Crystal & Symmetry & System & Functional & Remark & Isotropic component of the aluminum-27 hyperfine interaction [MHz] & b(²⁷Al) = (A$_∥$ − A$_{iso}$)/2 [MHz] \\
\hline
wurtzite AlN & P6$_3$mc & interstitial C atom (C$_{\mathrm{i}}$), charge +3, spin 1/2, about C3v symmetry, nucleus: Al with 4 N at 1.81 to 1.94 Å and 1 C at 2.24 Å, 2.24 Å from the atom with the most spin, mean of 3 alike & DD-PBE0 on HSE06 geometries & this charge is never the stable one; a lower, rearranged state exists; the isotropic part lacks core polarization & 1.51 & 0.42 \\
α-Al$_2$O$_3$ & - & O monovacancy adjacent to an O monovacancy (V$_{\mathrm{O}}$–V$_{\mathrm{O}}$), charge -1, spin 1/2, about Ci symmetry, nucleus: Al with 5 O at 1.88 to 2.01 Å, 2.82 Å from the atom with the most spin, mean of 2 alike & PBEsol on HSE06 geometries & the isotropic part lacks core polarization & 420 & 11.6 \\